{"compound": "CaMgS2", "system": "slab model of the (001) surface, thickness ≈ 8 Å, indices referred to the ordered cell", "method": "HSE", "EA [eV]": 1.64}
{"compound": "ordered In0.75Al0.25Sb(11-20) surface", "space_group": "P3m1", "system": "film thickness 4.5 Å", "method": "MS-B86bl", "EA [eV]": 3.52}
{"compound": "In3Al2N2P3", "space_group": "R3m", "system": "(11-20) surface, 3.8 Å film", "method": "GGA-PBEsol", "EA [eV]": 3.83}
{"compound": "Cs2Pb2STe2", "space_group": "C2/m", "system": "(010) surface, 10.5 Å film", "method": "r²SCAN", "EA [eV]": 2.17}
{"compound": "Pb4GeTe5(100) surface", "space_group": "I4", "system": "film thickness 15.0 Å", "method": "GGA-PBEsol", "EA [eV]": 3.85}
{"compound": "zinc telluride", "space_group": "R-3m", "system": "nanosheet, N = 2 layers", "experimental value": "ZnTe (F-43m): electron affinity 3.5 eV (approximate value)", "method": "HISS", "EA [eV]": 3.68}
{"compound": "BaPdO3", "space_group": "C2/m", "system": "(110) surface, 9.7 Å film", "method": "HISS+SOC", "EA [eV]": 1.61}
{"compound": "CsAcTe2", "space_group": "R-3m", "system": "(11-20) surface, 9.7 Å film", "method": "MS-PBEl", "EA [eV]": 2.04}
{"compound": "Ag2TlAsS4(010) surface", "space_group": "I222", "system": "film thickness 13.6 Å", "method": "HSE", "EA [eV]": 3.80}
{"compound": "BaLaCuS3(010) surface", "space_group": "P21/m", "system": "film thickness 4.1 Å", "method": "HSE", "EA [eV]": 2.19}
{"compound": "Rb3HCl2", "system": "slab model of the (11-20) surface, ~9 Å slab cut parallel to the {110} planes of the cubic parent structure", "method": "r²SCAN", "EA [eV]": 0.59}
{"compound": "Cd5SSe3Te(11-20) surface", "space_group": "R3m", "system": "film thickness 8.6 Å", "method": "HSE", "EA [eV]": 3.97}
{"compound": "Pb2CdSeTe2(010) surface", "space_group": "Imm2", "system": "film thickness 6.2 Å", "method": "GGA-PBEsol", "EA [eV]": 3.99}
{"compound": "Na2ZnSiSe4(100) surface", "space_group": "I-4", "system": "film thickness 6.7 Å", "method": "HSE", "EA [eV]": 3.05}
{"compound": "RuTlF6", "space_group": "R-3m", "system": "(11-20) surface, 7.7 Å film", "method": "optPBE-vdW", "EA [eV]": 7.05}
{"compound": "ZnAlSbTe(11-20) surface", "space_group": "R3m", "system": "film thickness 4.3 Å", "method": "GGA-PBEsol", "EA [eV]": 3.51}
{"compound": "Cs2MnF2Cl4(100) surface", "space_group": "I4/mmm", "system": "film thickness 3.4 Å", "method": "r²SCAN", "EA [eV]": 5.00}
{"compound": "chromium disulfide", "space_group": "R3m", "system": "nanosheet, N = 2 layers", "method": "r²SCAN+D3(BJ)", "EA [eV]": 5.12}
{"compound": "CdGaAsS", "space_group": "R3m", "system": "(11-20) surface, 4.0 Å film", "method": "HSE", "EA [eV]": 3.19}
{"compound": "KVCl6(110) surface", "space_group": "F-43m", "system": "film thickness 6.8 Å", "method": "r²SCAN+D3(BJ)-ATM", "EA [eV]": 6.38}
{"compound": "MnPt3O8", "system": "antimony on the platinum site (Sb_Pt) in a sheet, sublattice concentration 1/9", "method": "r²SCAN", "EA [eV]": 6.09}
{"compound": "LaCuS2(100) surface", "space_group": "Pnma", "system": "film thickness 14.3 Å", "method": "r²SCAN+SOC", "EA [eV]": 3.14}
{"compound": "rhombohedral indium oxide(0001) surface", "system": "film thickness 9.7 Å", "experimental value": "In2O3 (Ia-3): electron affinity 4.45 eV", "method": "HLE17", "EA [eV]": 5.52}
{"compound": "Li3Tl2Br5", "space_group": "C2/m", "system": "(010) surface, 4.2 Å film", "method": "GAM", "EA [eV]": 2.53}
{"compound": "MgVI4", "system": "neutral iodine vacancy (Vac_I) (next to 1 Mg and 2 V) in a sheet, periodic cell with 36 atoms", "method": "HSE", "EA [eV]": 2.90}
{"compound": "MgLaNO(100) surface", "space_group": "Pca21", "system": "film thickness 11.4 Å", "method": "GGA-PBEsol", "EA [eV]": 1.99}
{"compound": "Tl2MnCl2Br4", "space_group": "I4/mmm", "system": "(101) surface, 17.1 Å film", "method": "GGA-PBEsol", "EA [eV]": 5.71}
{"compound": "CdTe", "space_group": "Pbca", "system": "(010) surface, 9.2 Å film", "experimental value": "CdTe (cubic, F-43m): electron affinity 4.28 eV", "method": "HLE17", "EA [eV]": 4.57}
{"compound": "Zr2SSe3", "space_group": "Pmn21", "system": "sheet, 1 layer", "method": "r²SCAN+rVV10", "EA [eV]": 5.20}
{"compound": "InAl3P2As2", "space_group": "R3m", "system": "(11-20) surface, 6.0 Å film", "method": "rev-vdW-DF2", "EA [eV]": 4.89}
{"compound": "MnPdO4", "system": "chlorine on the oxygen site (Cl_O) (next to 2 Mn and 1 Pd) in a sheet, sublattice concentration 1/24", "method": "GGA-PBEsol", "remark": "not the ground state; doubtful", "EA [eV]": 6.49}
{"compound": "Sc2O2ClBr", "space_group": "Pmm2", "system": "nanosheet, N = 3 layers", "method": "rVV10", "remark": "doubtful", "EA [eV]": 4.56}